Relaxed structures from a DFT study of interstitial H near the interface of orthorhombic Hf0.5Zr0.5O2(100) on amorphous SiO2

They can include metastable forms and reference structures, such as a clean host or a free molecule. Learned potentials proposed many of the starting structures, and made any amorphous part.

A periodic cell (HHf25O174Si37Zr25, charge +1), relaxed in r2SCAN:
262
Lattice="11.3069 0 0 0.0483 11.343 0 0 0 25.8547" pbc="T T T"
O 11.178 10.277 0.03
O 6.727 1.069 0.15
O 2.862 6.008 0.152
O 4.931 7.659 0.222
O 9.302 1.876 0.275
O 0.33 6.771 0.312
O 7.254 8.835 0.258
O 4.87 4.11 0.403
O 2.439 10.921 0.362
Zr 2.428 1.84 0.936
Zr 9.111 4.113 0.933
Hf 1.085 4.963 0.92
Hf 3.548 9.301 1.046
Zr 11.295 8.604 1.171
Zr 4.642 5.845 1.273
Zr 6.836 10.696 1.257
Hf 10.466 0.61 1.425
Hf 5.916 2.775 1.35
Hf 8.232 7.395 1.395
O 8.799 10.729 1.737
O 4.261 1.585 1.767
O 10.916 3.684 1.819
O 6.59 6.195 1.856
O 1.858 8.444 1.884
O 7.695 3.32 2.426
O 2.038 3.416 2.43
O 5.336 10.084 2.405
O 0.943 1.089 2.451
O 8.897 5.609 2.587
O 9.922 7.922 2.552
O 6.497 1.021 2.74
O 3.23 5.592 2.667
O 4.165 7.926 2.658
O 11.044 10.232 2.681
O 0.713 6.119 2.941
O 5.301 4.014 3.012
O 7.496 8.658 2.978
O 3.021 10.723 3.014
O 9.791 1.616 3.106
Zr 4.612 0.502 3.601
Zr 0.273 2.855 3.603
Zr 7.064 5.114 3.644
Zr 2.428 7.329 3.61
Zr 9.272 9.693 3.709
Hf 7.957 1.817 4.011
Hf 3.44 4.085 4.009
Hf 10.314 6.299 4.006
Hf 5.656 8.589 3.955
Hf 1.266 10.883 3.963
O 3.509 1.988 4.443
O 10.336 4.239 4.514
O 5.828 6.528 4.478
O 1.258 8.796 4.505
O 8.107 11.103 4.529
O 0.522 1.278 5.016
O 5.081 10.34 5.03
O 7.31 3.562 5.071
O 2.769 5.818 5.135
O 9.584 8.092 5.061
O 1.686 3.56 5.215
O 8.481 5.832 5.237
O 6.198 1.304 5.34
O 3.955 8.086 5.27
O 10.723 10.379 5.265
O 4.691 4.248 5.727
O 0.196 6.524 5.724
O 6.973 8.81 5.684
O 2.494 11.079 5.706
O 9.176 2.02 5.761
Zr 2.353 1.8 6.243
Zr 9.121 4.086 6.295
Zr 4.593 6.347 6.283
Zr 0.094 8.633 6.261
Zr 6.861 10.896 6.285
Hf 10.365 0.618 6.577
Hf 1.381 5.139 6.648
Hf 8.136 7.436 6.591
Hf 3.672 9.684 6.611
Hf 5.88 2.885 6.668
O 6.455 6.23 7.12
O 1.94 8.576 7.15
O 4.17 1.722 7.177
O 10.976 3.964 7.16
O 8.689 10.837 7.176
O 0.839 1.123 7.564
O 7.644 3.446 7.747
O 3.152 5.665 7.721
O 9.908 7.971 7.658
O 5.418 10.246 7.667
O 11.046 10.226 7.83
O 2.058 3.368 7.887
O 8.818 5.69 7.887
O 4.301 7.982 7.871
O 6.552 1.172 8.005
O 7.535 8.573 8.342
O 9.778 1.754 8.427
O 5.248 3.969 8.438
O 0.759 6.259 8.357
O 3.081 10.826 8.387
Zr 0.269 2.768 8.825
Zr 6.957 5.235 8.925
Zr 2.525 7.442 8.887
Zr 9.228 9.773 8.896
Zr 4.757 0.667 8.974
Hf 1.238 10.789 9.145
Hf 10.224 6.502 9.18
Hf 5.717 8.73 9.293
Hf 7.942 1.953 9.381
Hf 3.429 4.078 9.354
O 5.729 6.628 9.709
O 1.197 8.757 9.664
O 10.338 4.321 9.835
O 3.514 2.012 9.998
O 8.312 11.314 10.003
O 0.683 1.192 10.083
O 2.75 5.861 10.301
O 9.611 8.188 10.256
O 5.18 10.487 10.258
H 11.105 4.256 10.439
O 10.725 10.403 10.383
O 7.287 3.735 10.453
O 8.467 5.971 10.459
O 3.907 8.229 10.547
O 1.506 3.624 10.578
O 6.18 1.483 10.652
O 11.318 6.539 11.024
O 7.034 8.975 10.958
O 4.641 4.319 11.072
O 9.139 2.245 11.21
O 2.274 10.833 11.153
Zr 2.184 1.546 11.522
Zr 4.482 6.441 11.467
Zr 0.143 8.69 11.475
Zr 8.933 4.314 11.644
Hf 9.976 0.43 11.689
Zr 6.737 10.986 11.71
Hf 1.312 5.37 11.934
Hf 8.247 7.599 11.865
Hf 5.871 3.062 12.139
O 6.405 6.417 12.192
O 1.845 8.194 12.288
Hf 3.364 9.503 12.345
O 10.871 4.073 12.489
O 0.275 1.541 12.575
O 8.466 11.118 12.624
O 3.079 5.859 12.923
O 9.905 8.213 12.903
O 3.483 1.047 12.978
O 10.986 10.364 12.968
O 8.766 5.859 13.091
O 5.158 10.426 13.107
O 6.092 1.298 13.174
O 4.635 7.817 13.186
O 1.901 3.351 13.257
O 7.426 3.872 13.264
Si 0.284 2.932 13.381
O 4.536 3.461 13.614
Si 6.115 7.305 13.598
O 7.303 8.347 13.55
Si 4.791 0.538 13.814
O 0.84 5.915 13.831
Si 10.345 9.312 14.048
Si 7.776 5.21 14.23
O 2.688 9.887 14.182
Si 3.158 3.542 14.414
Si 2.317 6.168 14.406
O 6.455 6.094 14.664
O 11.034 2.726 14.831
O 0.316 8.732 14.834
O 9.201 9.621 15.142
O 2.89 4.904 15.24
Si 1.875 8.969 15.224
O 2.57 7.495 15.261
O 4.741 0.686 15.436
O 2.844 2.361 15.477
O 8.644 4.991 15.56
O 0.334 0.312 15.95
Si 11.054 1.798 16.161
Si 4.076 1.846 16.396
O 9.497 1.626 16.545
O 9.497 7.367 16.466
O 5.037 3.161 16.566
Si 9.195 8.96 16.643
O 1.773 9.608 16.724
Si 9.4 5.785 16.776
O 10.804 5.029 17.058
Si 0.515 10.541 17.152
O 0.552 2.655 17.268
O 7.483 3.059 17.349
O 7.769 9.158 17.431
O 10.434 9.706 17.397
Si 8.708 2.162 17.847
Si 6.028 3.572 17.785
O 3.637 1.406 17.895
Si 11.094 3.812 18.109
O 6.099 5.147 18.184
O 8.647 5.572 18.171
O 0.732 0.061 18.496
O 8.144 0.89 18.648
O 9.752 3.081 18.692
Si 7.062 8.917 18.904
Si 7.334 5.809 19.047
O 5.55 2.722 19.072
O 5.448 9.055 19.181
O 0.683 4.314 19.327
O 7.306 7.385 19.309
Si 4.229 1.838 19.366
O 1.267 6.893 19.672
O 7.771 9.956 19.918
Si 8.447 0.05 19.99
O 0.596 9.385 20.004
Si 0.305 10.956 19.979
O 4.676 0.514 20.148
O 10.058 11.198 20.193
O 3.28 2.659 20.409
Si 1.16 5.43 20.362
O 3.087 8.7 20.426
O 7.473 5.068 20.467
Si 1.544 8.23 20.552
Si 4.691 8.779 20.612
O 2.628 5.108 20.924
O 1.015 0.437 21.123
O 7.94 0.923 21.225
O 5.076 4.37 21.203
O 5.209 7.428 21.348
Si 3.565 3.916 21.43
Si 4.682 0.142 21.73
Si 6.57 4.615 21.725
O 0.173 5.517 21.65
O 5.07 9.918 21.707
O 1.029 7.953 22.071
O 7.194 3.255 22.306
O 3.263 0.394 22.4
Si 7.221 1.657 22.431
Si 1.692 0.646 22.557
O 5.736 1.039 22.563
Si 0.433 6.627 22.81
O 6.481 5.758 22.873
Si 5.461 7.018 22.897
O 3.376 3.686 23.031
O 1.4 2.129 23.142
O 4.074 6.697 23.651
O 10.383 6.769 23.672
O 6.174 8.217 23.748
O 1.205 10.921 23.665
O 8.092 1.377 23.776
O 1.596 6.224 23.846
Si 2.51 2.85 24.118
Si 2.807 6.95 24.656
O 3.315 1.737 24.957
O 2.635 8.477 25.168
Si 5.877 8.679 25.247
Si 7.927 1.899 25.269
Si 10.182 6.441 25.259
Si 1.13 11.104 25.25
O 1.868 3.584 25.473
O 10.678 4.789 25.506
O 7.436 3.402 25.633
O 5.205 10.107 25.628
O 0.59 1.231 25.779
O 8.636 5.896 25.818
O 9.678 7.989 25.852

A periodic cell (HHf25O174Si37Zr25, net moment 1 μB), relaxed in r2SCAN:
262
Lattice="11.3069 0 0 0.0483 11.343 0 0 0 25.8547" pbc="T T T"
O 9.679 7.989 -0.002
O 11.185 10.268 0.028
O 6.729 1.061 0.154
O 2.867 6.007 0.157
O 4.932 7.651 0.219
O 7.255 8.836 0.244
O 9.306 1.878 0.282
O 0.335 6.776 0.311
O 4.873 4.111 0.389
O 2.443 10.92 0.372
Zr 2.418 1.838 0.949
Zr 9.11 4.116 0.937
Hf 1.087 4.971 0.943
Hf 3.55 9.299 1.061
Zr 11.291 8.603 1.183
Hf 5.906 2.773 1.348
Zr 4.64 5.835 1.285
Zr 6.833 10.688 1.27
Hf 10.464 0.606 1.433
Hf 8.226 7.396 1.39
O 8.799 10.733 1.731
O 4.251 1.587 1.77
O 10.915 3.679 1.817
O 6.592 6.193 1.842
O 1.856 8.442 1.877
O 7.686 3.313 2.415
O 2.026 3.407 2.433
O 5.317 10.079 2.4
O 0.938 1.083 2.457
O 8.893 5.605 2.572
O 9.91 7.92 2.552
O 6.483 1.015 2.738
O 3.202 5.584 2.653
O 4.158 7.913 2.652
O 11.035 10.23 2.685
O 0.699 6.117 2.924
O 5.286 4.028 2.989
O 7.483 8.675 2.954
O 3.009 10.716 3.023
O 9.786 1.613 3.102
Zr 4.598 0.502 3.616
Zr 0.261 2.848 3.613
Zr 7.06 5.112 3.639
Zr 2.419 7.331 3.618
Zr 9.272 9.687 3.722
Hf 7.949 1.807 4.011
Hf 3.426 4.081 4.007
Hf 10.306 6.295 4.007
Hf 5.649 8.586 3.954
Hf 1.255 10.877 3.983
O 3.499 1.987 4.447
O 10.326 4.233 4.498
O 5.823 6.528 4.453
O 1.238 8.792 4.494
O 8.094 11.093 4.519
O 0.508 1.279 5.033
O 7.294 3.549 5.041
O 5.067 10.332 5.029
O 2.76 5.816 5.116
O 9.572 8.084 5.052
O 1.679 3.558 5.218
O 8.473 5.82 5.215
O 6.186 1.285 5.329
O 3.943 8.084 5.254
O 10.714 10.377 5.284
O 9.17 2.006 5.75
O 4.683 4.252 5.701
O 0.193 6.522 5.702
O 6.97 8.803 5.662
O 2.478 11.081 5.711
Zr 2.315 1.803 6.277
Zr 9.107 4.074 6.29
Zr 4.585 6.351 6.28
Zr 0.068 8.622 6.287
Zr 6.861 10.874 6.282
Hf 10.366 0.627 6.622
Hf 5.847 2.879 6.641
Hf 1.382 5.149 6.646
Hf 8.131 7.415 6.593
Hf 3.651 9.679 6.611
O 10.966 3.988 7.137
O 6.437 6.222 7.097
O 1.93 8.552 7.119
O 4.145 1.717 7.173
O 8.68 10.835 7.185
O 0.836 1.132 7.606
O 9.894 7.933 7.645
O 7.613 3.424 7.684
O 3.159 5.667 7.693
O 5.405 10.236 7.666
O 2.031 3.403 7.912
O 8.783 5.667 7.853
O 4.287 7.984 7.852
O 11.027 10.222 7.857
O 6.53 1.154 7.977
O 0.752 6.257 8.341
O 7.511 8.562 8.303
O 9.767 1.793 8.411
O 5.235 3.945 8.405
O 3.058 10.818 8.379
Zr 0.214 2.924 8.9
Zr 6.946 5.215 8.926
Zr 2.515 7.436 8.881
Zr 9.202 9.714 8.91
Zr 4.74 0.637 8.972
Hf 10.211 6.35 9.218
Hf 1.213 10.849 9.162
Hf 7.911 1.93 9.286
Hf 5.699 8.715 9.286
Hf 3.446 4.057 9.357
O 1.241 8.789 9.646
O 5.694 6.623 9.68
O 10.319 4.304 9.857
O 3.537 1.977 9.983
O 8.335 11.311 9.975
O 0.571 1.24 10.139
O 9.633 8.121 10.23
O 2.735 5.831 10.263
O 5.148 10.47 10.283
O 7.306 3.679 10.357
O 8.348 6.006 10.43
O 10.733 10.334 10.406
O 3.894 8.226 10.527
O 6.226 1.45 10.638
O 1.627 3.545 10.632
H 10.158 2.581 10.886
O 7.089 9.009 10.874
O 4.697 4.33 11.046
O 0.073 6.563 11.004
O 2.253 10.879 11.121
O 9.31 2.213 11.182
Zr 0.186 8.626 11.445
Zr 2.189 1.582 11.524
Zr 4.455 6.436 11.452
Zr 8.885 4.37 11.698
Zr 6.769 10.984 11.689
Hf 10.089 0.318 11.75
Hf 8.254 7.609 11.834
Hf 1.237 5.25 11.87
Hf 5.961 3.091 12.122
O 6.377 6.476 12.191
O 1.876 8.261 12.307
Hf 3.384 9.563 12.322
O 10.848 4.003 12.542
O 8.495 11.182 12.62
O 0.292 1.499 12.652
O 3.02 5.828 12.844
O 9.916 8.232 12.876
O 3.488 1.017 12.97
O 11.038 10.344 13.027
O 8.731 5.982 13.14
O 5.193 10.446 13.106
O 6.123 1.321 13.152
O 4.589 7.856 13.155
O 1.894 3.308 13.285
Si 0.281 2.899 13.446
O 7.358 3.998 13.367
O 7.261 8.477 13.453
O 4.54 3.445 13.581
Si 6.093 7.413 13.561
Si 4.823 0.565 13.793
O 0.808 5.886 13.783
Si 10.374 9.264 14.06
O 2.71 9.905 14.182
Si 7.738 5.338 14.274
Si 2.29 6.15 14.331
Si 3.177 3.538 14.393
O 6.45 6.277 14.698
O 11.045 2.705 14.905
O 0.338 8.688 14.853
O 2.893 4.911 15.189
O 2.585 7.467 15.194
Si 1.909 8.945 15.19
O 9.231 9.579 15.16
O 4.788 0.718 15.419
O 2.873 2.379 15.49
O 8.598 5.078 15.609
O 0.396 0.294 15.98
Si 11.083 1.76 16.214
Si 4.119 1.868 16.382
O 9.569 7.373 16.546
O 9.529 1.553 16.61
O 5.069 3.193 16.562
Si 9.248 8.961 16.676
O 1.825 9.558 16.709
Si 9.421 5.791 16.816
O 10.803 4.979 17.057
Si 0.594 10.507 17.16
O 0.564 2.614 17.337
O 7.517 3.074 17.326
O 10.488 9.716 17.416
O 7.82 9.167 17.467
Si 6.067 3.596 17.774
O 3.694 1.417 17.885
Si 8.705 2.148 17.863
Si 11.09 3.787 18.137
O 6.151 5.168 18.182
O 8.706 5.581 18.235
O 0.91 11.338 18.516
O 8.063 0.918 18.674
O 9.745 3.06 18.721
Si 7.092 8.923 18.927
O 5.586 2.756 19.069
Si 7.369 5.818 19.074
O 5.473 9.058 19.187
O 0.67 4.314 19.35
O 7.332 7.393 19.342
Si 4.272 1.857 19.355
O 1.264 6.894 19.684
O 7.79 9.965 19.95
Si 8.452 0.069 19.988
Si 0.327 10.952 19.975
O 4.726 0.536 20.143
O 0.555 9.373 20.075
O 10.078 11.255 20.07
O 3.305 2.666 20.393
Si 1.158 5.431 20.375
O 3.084 8.71 20.399
O 7.483 5.069 20.491
Si 1.546 8.228 20.568
Si 4.689 8.781 20.605
O 2.629 5.104 20.927
O 0.99 0.44 21.143
O 5.08 4.377 21.213
O 8.003 0.919 21.261
O 5.198 7.43 21.347
Si 3.57 3.913 21.433
Si 4.692 0.152 21.721
Si 6.573 4.614 21.741
O 0.175 5.517 21.664
O 5.051 9.922 21.7
O 1.075 7.934 22.095
O 7.193 3.249 22.314
O 3.267 0.428 22.369
Si 7.243 1.651 22.446
Si 1.695 0.656 22.564
O 5.762 1.021 22.563
Si 0.447 6.617 22.829
O 6.481 5.764 22.88
Si 5.453 7.021 22.899
O 3.378 3.675 23.03
O 1.395 2.136 23.149
O 4.069 6.689 23.645
O 10.393 6.776 23.677
O 6.16 8.227 23.741
O 1.233 10.92 23.672
O 8.106 1.374 23.791
O 1.603 6.199 23.862
Si 2.509 2.852 24.13
Si 2.811 6.946 24.665
O 3.309 1.73 24.958
O 2.64 8.476 25.161
Si 5.87 8.679 25.248
Si 7.929 1.895 25.284
Si 10.185 6.443 25.265
Si 1.138 11.099 25.259
O 1.87 3.584 25.483
O 10.682 4.794 25.513
O 7.436 3.4 25.628
O 5.2 10.105 25.63
O 0.589 1.225 25.78
O 8.636 5.897 25.808

A periodic cell (HHf25O174Si37Zr25, charge -1), relaxed in r2SCAN:
262
Lattice="11.3069 0 0 0.0483 11.343 0 0 0 25.8547" pbc="T T T"
O 9.683 7.995 0.008
O 11.188 10.271 0.027
O 6.733 1.059 0.132
O 9.307 1.863 0.243
O 2.879 6.011 0.165
O 4.943 7.648 0.229
O 0.342 6.784 0.317
O 7.261 8.842 0.251
O 4.889 4.123 0.38
O 2.444 10.924 0.374
Zr 9.109 4.118 0.929
Hf 1.093 4.975 0.947
Zr 2.417 1.844 0.958
Hf 3.555 9.311 1.081
Zr 11.292 8.611 1.196
Hf 5.91 2.775 1.339
Zr 4.646 5.834 1.303
Zr 6.834 10.698 1.274
Hf 10.459 0.613 1.432
Hf 8.229 7.399 1.401
O 8.798 10.738 1.728
O 4.253 1.595 1.768
O 10.913 3.674 1.803
O 6.598 6.195 1.843
O 1.86 8.443 1.875
O 7.685 3.318 2.403
O 2.022 3.413 2.424
O 5.319 10.083 2.405
O 0.935 1.089 2.456
O 8.897 5.607 2.565
O 9.911 7.926 2.561
O 6.481 1.023 2.726
O 3.199 5.584 2.659
O 4.156 7.916 2.659
O 11.033 10.239 2.682
O 0.695 6.115 2.922
O 5.283 4.034 2.978
O 7.482 8.672 2.959
O 3.009 10.72 3.017
O 9.777 1.62 3.092
Zr 4.601 0.51 3.625
Zr 0.255 2.855 3.616
Zr 7.06 5.116 3.646
Zr 2.42 7.329 3.628
Zr 9.268 9.697 3.733
Hf 7.943 1.812 4.017
Hf 3.425 4.079 4.018
Hf 10.303 6.299 4.015
Hf 5.648 8.59 3.969
Hf 1.255 10.885 3.987
O 3.485 1.986 4.441
O 5.814 6.526 4.449
O 10.317 4.235 4.494
O 1.236 8.795 4.487
O 8.077 11.099 4.511
O 0.498 1.286 5.029
O 7.285 3.554 5.043
O 5.054 10.338 5.032
O 2.748 5.814 5.119
O 9.563 8.092 5.057
O 1.668 3.56 5.208
O 8.465 5.828 5.208
O 6.167 1.294 5.316
O 3.937 8.083 5.259
O 10.712 10.382 5.269
O 9.157 2.008 5.743
O 4.676 4.248 5.702
O 0.183 6.522 5.703
O 6.953 8.807 5.667
O 2.463 11.079 5.714
Zr 2.293 1.81 6.293
Zr 9.095 4.081 6.303
Zr 4.562 6.35 6.291
Zr 0.074 8.634 6.287
Zr 6.837 10.892 6.302
Hf 10.357 0.631 6.626
Hf 8.121 7.425 6.598
Hf 3.636 9.68 6.63
Hf 5.842 2.873 6.665
Hf 1.362 5.135 6.659
O 10.943 3.975 7.14
O 6.422 6.226 7.09
O 1.924 8.539 7.121
O 4.125 1.725 7.175
O 8.676 10.814 7.155
O 0.822 1.134 7.612
O 9.893 7.949 7.643
O 7.609 3.433 7.707
O 3.14 5.658 7.691
O 5.393 10.23 7.665
O 8.772 5.692 7.836
O 11.042 10.222 7.837
O 1.995 3.392 7.898
O 4.269 7.977 7.865
O 6.508 1.154 7.964
O 0.745 6.256 8.336
O 7.503 8.551 8.319
O 9.742 1.744 8.392
O 5.218 3.946 8.412
O 3.046 10.811 8.382
Zr 0.171 2.884 8.945
Zr 6.92 5.231 8.915
Zr 2.503 7.42 8.908
Zr 9.218 9.725 8.889
Zr 4.715 0.663 8.995
Hf 10.216 6.407 9.202
Hf 1.217 10.845 9.204
Hf 7.916 1.931 9.343
Hf 5.685 8.707 9.298
Hf 3.404 4.039 9.366
O 5.671 6.611 9.678
O 1.206 8.762 9.653
O 10.244 4.344 9.785
O 8.268 11.271 9.941
O 3.478 1.982 9.999
O 0.569 1.227 10.143
O 9.602 8.14 10.236
O 2.723 5.818 10.269
O 5.127 10.465 10.263
O 7.269 3.714 10.398
O 8.378 5.996 10.395
O 10.697 10.354 10.365
O 1.516 3.564 10.525
O 6.162 1.458 10.609
O 3.878 8.22 10.557
O 7.008 8.949 10.928
O 11.321 6.495 11.037
O 9.129 2.2 11.097
O 4.637 4.301 11.064
O 2.215 10.868 11.149
Zr 9.004 4.302 11.474
Zr 4.425 6.424 11.479
Zr 0.146 8.634 11.46
Hf 9.976 0.398 11.645
Zr 2.094 1.673 11.613
Zr 6.728 10.966 11.672
Hf 8.234 7.58 11.843
Hf 1.219 5.153 11.955
Hf 5.9 3.062 12.127
O 6.375 6.401 12.162
O 1.835 8.289 12.326
Hf 3.333 9.588 12.329
O 10.793 3.984 12.54
O 0.205 1.476 12.631
O 8.462 11.048 12.566
O 2.965 5.894 12.847
O 3.498 0.961 12.945
O 9.897 8.185 12.9
O 10.981 10.336 12.938
O 2.126 3.339 13.001
O 8.778 5.842 12.988
O 6.12 1.265 13.124
O 5.194 10.386 13.109
O 7.452 3.85 13.223
O 4.615 7.767 13.215
Si 10.822 2.666 13.489
O 7.296 8.316 13.531
O 4.654 3.449 13.639
Si 6.107 7.269 13.579
H 9.424 2.233 13.693
Si 4.821 0.515 13.78
O 0.764 5.863 13.825
Si 10.343 9.299 14.016
Si 7.822 5.187 14.146
O 2.718 9.885 14.222
Si 3.166 3.514 14.265
Si 2.249 6.13 14.357
O 6.513 6.062 14.636
O 0.305 8.759 14.847
O 0.194 2.794 14.924
O 2.898 4.868 15.132
O 9.207 9.623 15.126
O 2.513 7.444 15.241
Si 1.879 8.941 15.212
O 4.807 0.687 15.408
O 2.909 2.364 15.402
O 8.731 4.995 15.475
O 0.449 0.331 16.014
Si 11.284 1.86 16.214
Si 4.128 1.873 16.323
O 9.68 1.768 16.505
O 5.117 3.161 16.539
O 9.557 7.366 16.452
Si 9.233 8.957 16.614
Si 9.452 5.774 16.715
O 1.786 9.544 16.742
O 10.847 5.011 17.053
Si 0.562 10.515 17.165
O 7.563 3.06 17.335
O 0.694 2.665 17.419
O 7.8 9.143 17.406
O 10.449 9.723 17.393
O 3.675 1.447 17.839
Si 8.824 2.195 17.803
Si 6.095 3.556 17.758
Si 11.159 3.84 18.146
O 8.672 5.58 18.106
O 6.142 5.131 18.172
O 0.782 0.011 18.53
O 8.286 0.88 18.564
O 9.81 3.11 18.721
Si 7.103 8.922 18.877
O 5.613 2.702 19.049
Si 7.379 5.813 19.007
O 5.49 9.066 19.174
Si 4.258 1.857 19.313
O 7.34 7.389 19.292
O 0.711 4.389 19.366
O 1.365 6.937 19.718
Si 8.494 0.077 19.946
O 7.814 9.983 19.872
Si 0.333 10.958 20.012
O 4.651 0.516 20.105
O 0.588 9.383 20.086
O 10.09 11.224 20.242
O 3.33 2.691 20.374
O 7.524 5.09 20.439
Si 1.216 5.477 20.403
O 3.126 8.799 20.452
Si 1.602 8.273 20.605
Si 4.738 8.825 20.613
O 2.671 5.119 20.973
O 1.052 0.456 21.137
O 7.93 0.973 21.146
O 5.126 4.375 21.194
Si 3.616 3.914 21.434
O 5.214 7.462 21.353
Si 4.704 0.18 21.693
Si 6.622 4.646 21.701
O 0.207 5.572 21.669
O 5.159 9.969 21.687
O 1.117 7.977 22.128
O 7.266 3.298 22.288
O 3.295 0.386 22.4
Si 7.247 1.697 22.387
O 5.741 1.126 22.492
Si 1.728 0.657 22.574
O 6.521 5.795 22.841
Si 0.477 6.657 22.848
Si 5.475 7.035 22.898
O 3.436 3.659 23.031
O 1.439 2.145 23.146
O 8.085 1.374 23.742
O 4.098 6.679 23.65
O 10.417 6.806 23.687
O 1.231 10.932 23.673
O 6.17 8.237 23.752
O 1.629 6.212 23.87
Si 2.549 2.857 24.136
Si 2.841 6.952 24.676
O 3.333 1.733 24.971
Si 7.929 1.89 25.248
O 2.67 8.483 25.16
Si 10.195 6.453 25.273
Si 5.875 8.681 25.262
Si 1.139 11.105 25.263
O 1.89 3.593 25.477
O 10.69 4.804 25.508
O 7.445 3.396 25.604
O 5.202 10.107 25.639
O 0.594 1.232 25.778
O 8.643 5.904 25.803
